Calculated properties

With DFT-HSE06, we obtain for trigonal Mg₁₂C₁₅H₁₆Br₂₄ [P3, No. 143] a theoretical band-gap energy of 2.92 eV.
Calculations on α-Li₅AlO₄ with DD-r²SCANH yield a lowest direct band-to-band transition energy minus band gap in DD-r2SCANH of 0.02 eV.
Calculations on hexagonal ZnWN₂ [P6₃/mmc, No. 194] with DFT-r2SCAN yield a bulk modulus K of 289 GPa.
Calculations on cubic Pt₆PbSn [Fm3̄m, No. 225] with DFT-r2SCAN yield a rigidity modulus of 55 GPa and an elastic modulus (E) of 151 GPa.
With r²SCAN+rVV10, we obtain for CdSn4Se5 [P3m1] a formation enthalpy of -0.47 eV atom⁻¹.
With RPBE, we obtain for the (111) face of cubic NiBe₃ [Pm3̄m, No. 221] a ΔE_O (RPBE) of -1.85 eV, a ΔE_S (RPBE) of -1.60 eV and a DFT-RPBE ΔΔE_ads(O − S) of -0.25 eV.
With DFT-r2SCAN, we obtain for rhombohedral Sc₂W₃O₁₂ [R3̄c, No. 167] a ρ_calc of 4.22 g/cc, a signed distance to the hull of all other phases (positive above) of -7 meV/atom and a cohesive energy of the solid of 6.68 eV atom⁻¹. Experimentally, Sc2W3O12 (Pbcn) has a density of 4.49 g/cm³.
With DFT-r2SCAN, we obtain for cubic Zn₄Ge₅P₆Te [F4̄3m, No. 216] a formation enthalpy of -0.23 eV atom⁻¹.
Calculations on orthorhombic HgGaGeI [Pmma, No. 51] with HSE06+D3 yield a V/N of 30.5 Å^3/atom.
With DFT-HSE06, we obtain for GdMgAlSiN4 [I-4] a theoretical minimum direct band gap of 4.70 eV, a ρ_calc of 5.27 g/cc and a signed distance to the hull of all other phases (positive above) of 119 meV/atom.
With DFT-r2SCAN, we obtain for Ir3In6Te [Fmm2] a theoretical band-gap energy of 0.00 eV.
With DFT-r2SCAN, we obtain for orthorhombic RaAgAuGeS₄ [P2₁2₁2, No. 18] a formation enthalpy of -0.90 eV atom⁻¹.
With r²SCAN+U, we obtain for monoclinic Li₄Ni₅O₁₂ [C2/c, No. 15] a net magnetic moment μ of 0.00 Bohr magnetons per atom.
With DFT-r2SCAN, we obtain for trigonal CsZr₆O₆N₃ [P3̄1m, No. 162] a theoretical band-gap energy of 0.00 eV.
Calculations on Sc6(CN2)3N4 [C2/m] with DFT-r2SCAN yield a rigidity modulus of 45 GPa and an elastic modulus (E) of 122 GPa.
With DFT-r2SCAN, we obtain for rhombohedral Li₂ZnMo₂O₈ [R3, No. 146] a formation enthalpy of -2.13 eV atom⁻¹.
With DFT-r2SCAN, we obtain for BaCaSiO4 [Pnma] a rigidity modulus of 49 GPa and an elastic modulus (E) of 126 GPa.
With DFT-r2SCAN, we obtain for monoclinic MgZn₂BeS₄ [Pc, No. 7] an electron density-of-states effective mass of 0.28 m₀, a m*_DOS,h of 1.38 m₀, a closest approach in energy of the next band to the lowest conduction band in the vicinity of the CBM of 0.50 eV, a lightest principal electron mass of 0.25 m₀, an electron effective mass in the heaviest direction of 0.33 m₀ and a splitting between the spin-up and spin-down conduction band minima of 0.00 eV.
With DFT-r2SCAN, we obtain for trigonal MgTiTa₂N₄ [P3̄m1, No. 164] a ρ_calc of 10.05 g/cc, a signed distance to the hull of all other phases (positive above) of 34 meV/atom, a cohesive energy of the solid of 6.69 eV atom⁻¹ and a total density of states (TDOS) at E_F of 0.14 per eV per atom.
Calculations on trigonal NaSr₂(SO₄)(SeO₄)(OH) [P3₁21, No. 152] with DFT-r2SCAN yield a V/N of 13.6 Å^3/atom.
With r²SCAN+rVV10, we obtain for LiNi4Zn4GaGe2 [Imma] a net magnetic moment μ of 0.00 Bohr magnetons per atom.
Calculations on tetragonal Ba₃O₂Te [I4/mmm, No. 139] with r²SCAN+rVV10 yield a theoretical band-gap energy of 2.27 eV.
With rev-vdW-DF2, we obtain for monoclinic BaH₂S₄ [P2₁, No. 4] a V/N of 20.6 Å^3/atom.
Calculations on NaPt4CdSi2 [I4/mmm] with DFT-r2SCAN yield a net magnetic moment μ of 0.00 Bohr magnetons per atom.